When T′-CuLa2O4 (space group I4/mmm, No. 139) is calculated with PBEsol (remark: doubtful: the average over energy may be far from the value at the Fermi level itself, and can even change the other way), the density of states within about 0.4 eV of the Fermi level is 0.264 states/eV per atom.